{"compound": "an O vacancy near the interface of SiO2 on Ge(001)", "system": "0.5 Å into the amorphous SiO2 from interface 1, total charge 0, reaction: Si-Ge + H2 → Si-H + H-Ge", "method": "RPBE", "remark": "one path at one site in one model; an end point may not be fully relaxed; may include a change elsewhere in the stack; more than one step, with one saddle converged; not checked against measurements", "ETS relative to neutral site + H2(g) [eV]": 2.30}
{"compound": "O vacancy near the interface between amorphous HfO2 and monolayer WSe2, HfO2 on top", "system": "6.3 Å into the amorphous HfO2 from interface 1, total charge 0, reaction: among the atoms of the O vacancy + H2, a step that breaks Hf-O, Hf-O, Hf-O and Hf-H and forms Hf-H and Hf-O", "method": "r2SCAN+rVV10", "remark": "one path at one site in one model; a more direct path may be much lower; the H2 is bound to the site; a doubtful saddle; no saddle lies above both ends; more than one step, with one saddle converged; not checked against measurements", "ETS relative to neutral site + H2(g) [eV]": 0.23}